Computed values

## reaction N2H4* → 2 NH2* on Mo(321) precovered with 1.2 PhEt per nm², 1.67 nm² cell, PhEt: ethylbenzene
harmonic transition-state theory on optB88-vdW//rev-vdW-DF2 results
remark: the same calculation in rev-vdW-DF2 missed its lab check on clean surfaces' barriers
log10 of the forward rate constant in s⁻¹ (200 °C): 12.9
log10 of the forward rate constant in s⁻¹ (300 °C): 13.0
log10 of the forward rate constant in s⁻¹ (400 °C): 13.1
log10 of the backward rate constant in s⁻¹ (300 °C, per site at unit coverages): -19.3

## CH3OH* → CH3* + OH* on iridium(111) with a preadsorbed acac layer of 3.1 acac per nm², 1.61 nm² cell, acac: acetylacetonate
harmonic transition-state theory on optB88-vdW//rev-vdW-DF2 results
remark: the same calculation in rev-vdW-DF2 missed its lab check on clean surfaces' barriers; the layer has a lower arrangement that the search missed; the search may have missed a lower arrangement of the layer; only an estimate, as no saddle converged
log10 of the forward rate constant in s⁻¹ (200 °C): -5.9
log10 of the forward rate constant in s⁻¹ (300 °C): -3.0
log10 of the forward rate constant in s⁻¹ (400 °C): -0.9
log10 of the reaction probability per collision from the gas (300 °C, if the layer doesn't block it): -14.6

## the reaction Rh(EtCp)(CO)2* → Rh(EtCp)(CO)* + CO* on Rh(111) precovered with 1.3 (EtCp) per nm², 1.57 nm² cell
harmonic transition-state theory on optB88-vdW//rev-vdW-DF2 results
remark: the same calculation in rev-vdW-DF2 missed its lab check on clean surfaces' barriers; may be too fast, as any rise to the separated fragments isn't counted
log10 of the forward rate constant in s⁻¹ (200 °C): 11.7
log10 of the forward rate constant in s⁻¹ (300 °C): 11.8
log10 of the forward rate constant in s⁻¹ (400 °C): 11.9
log10 of the reaction probability per collision from the gas (300 °C, if the layer doesn't block it): 0.0